Q: What does r2SCAN on HSE06 geometries give for ruthenium incorporated on the zirconium sublattice (RuZr) in monoclinic O2Zr (charge +2, spin 1, about C1 symmetry, nucleus: Zr with 7 O at 2.04 to 2.27 Å, 3.45 Å from the atom with the most spin) (remark: hardly checked against measurements for such a metal; the ground state is unsure; the isotropic part is numerically unsure by about 3 MHz; the isotropic part lacks core polarization; in a test radical the isotropic part was over 25% off the all-electron value)?
A: The ⁹¹Zr isotropic hyperfine coupling constant is -4.75 MHz.